Simulation summary

formula & space group & system & theory & remark & result & experiment \\
\hline
CoIn2 & Fddd & +0.75% uniaxial strain along [001] & HSE06 hybrid DFT & - & density of states N(E) averaged over approximately E_F ± 0.4 eV 0.443 states/eV per atom; energy difference ΔE with respect to the unstrained lattice 0.491 meV atom⁻¹; σ_uniaxial (tensile > 0) 1.155 GPa & - \\
C12H24N2Te2 & P-1 & - & r²SCAN+D3(BJ)-ATM+SOC & - & theoretical band gap 1.04 eV & - \\
Ga3AlAsBi3 & Pmm2 & on the lattice of Ga3AlPBi3 & MACE-MPA-0 (machine-learned potential) & - & polycrystalline shear modulus in the Voigt-Reuss-Hill approximation 16.37 GPa; VRH Young's modulus 44.45 GPa; isotropic Poisson ratio (VRH) 0.358; longitudinal acoustic velocity (polycrystalline average) 3.341 km/s; v_t (polycrystal) 1.571 km/s; Θ_D (elastic) 170.7 K & - \\
Sc2Ti3N4 & P-3m1 & - & DFT-LDA & - & density of states N(E) averaged over approximately E_F ± 0.2 eV 0.468 states/eV per atom & - \\
VRe7 & P4/mmm & - & HSE12 & - & lowest optical-branch frequency at the BZ center (negative for an imaginary mode) -33.61 1/cm & - \\
MnNi7 & P-6m2 & - & r2SCAN meta-GGA & - & reflectance at 589 nm 64.37 %; RI at 589 nm 2.309; extinction coefficient κ (λ = 589 nm) 3.870; RI at 193 nm 0.854; extinction coefficient κ (λ = 193 nm) 1.919 & - \\
LaMnSbO6 & P312 & - & mBEEF & - & net spin moment 0.33 μ_B/atom & - \\
UAs & P63/mmc & started as NiAs type & DFT-LDA & - & density of states N(E) averaged over approximately E_F ± 0.2 eV 2.322 states/eV per atom; avg. Fermi velocity v_F 1.159 10⁵ m/s; spin polarization near the Fermi level 62.65 %; polycrystalline shear modulus in the Voigt-Reuss-Hill approximation 44.81 GPa; VRH Young's modulus 115.8 GPa; maximum local spin moment 1.886 μB & UAs (NaCl type, Fm-3m): ordered moment = 2.2 μB (for U, type IA phase, below 63 K) \\
Ni3Fe2Co & Amm2 & - & MEAM (force field) & - & lowest optical-branch frequency at the BZ center (negative for an imaginary mode) -48.54 1/cm & - \\
Ba2CuInO3S & P4/nmm & +3% shear strain between [110] and [001] & r2SCAN meta-GGA & - & strong-absorption onset (α = 10 μm⁻¹) 2.940 eV; reflectance at 589 nm 17.54 %; RI at 589 nm 2.430; extinction coefficient κ (λ = 589 nm) 0.148; RI at 193 nm 2.557; extinction coefficient κ (λ = 193 nm) 1.025 & - \\
Fe2PtPdNi4 & P4/mmm & - & SevenNet-0 (machine-learned potential) & - & formation energy per atom -0.02 eV/atom & - \\
PbFCl-type GdOCl & - & - & sX-LDA & - & theoretical band gap 5.67 eV & - \\
Cd2ZnWO6 & P21/c & +4.5% shear strain between [001] and [010] & PET-MAD-S 1.6 (machine-learned potential) & - & energy difference ΔE with respect to the unstrained lattice 4.371 meV atom⁻¹; shear stress component 2.729 GPa & - \\
In2VCl5Br & I4mm & - & PET-OMat-S (machine-learned potential) & - & formation energy per atom -1.17 eV/atom & - \\
Hf2TaS5Te & P3m1 & - & r2SCAN meta-GGA & doubtful: it includes the strain energy of another functional's geometry & formation energy per atom -1.42 eV/atom & - \\
TiCo5As & P4/mmm & - & PET-OMat-S (machine-learned potential) & - & elastic stiffness c44 84.49 GPa; isotropic Poisson ratio (VRH) 0.350; longitudinal acoustic velocity (polycrystalline average) 5.368 km/s; v_t (polycrystal) 2.575 km/s; Θ_D (elastic) 373.4 K & - \\
CuGaSTe & R3m & - & rev-vdW-DF2 & - & volume 21.7 Å³/atom & - \\
Li2Ba2AsBi & Amm2 & - & vdW-DF-C09 & doubtful: it includes the strain energy of another functional's geometry & energy relative to the P-6m2 ordering -0.339 meV atom⁻¹ & - \\
Ti5Mo4 & P-3m1 & +2.4% biaxial strain in the (10-10) plane, other dimensions held & HSE03 & - & density of states N(E) averaged over approximately E_F ± 0.2 eV 0.911 states/eV per atom; energy difference ΔE with respect to the unstrained lattice 21.00 meV atom⁻¹; half-trace of the in-plane stress tensor (compression negative) 8.158 GPa & - \\
C8H4As2 & P21/c & - & r²SCAN+D3(BJ) & - & volume 14.9 Å³/atom & - \\
Fe2Co3Mn4 & C2/m & on the lattice of Fe2Co3Pt4 & r2SCAN meta-GGA & - & net spin moment 2.93 μ_B/atom & - \\
HfCrN & P4/nmm & - & HSE06 hybrid DFT & - & formation energy per atom -0.81 eV/atom & - \\
Ag7Bi3 & C2/m & on the lattice of Ag7In3 & HSE06 hybrid DFT & - & theoretical band gap 0.00 eV & - \\
C4H6N2S2Sn & Pmmn & at 1 GPa & r²SCAN+D3(BJ) & doubtful & harmonic average of the effective mass of holes over crystal directions 3.884 m0 & - \\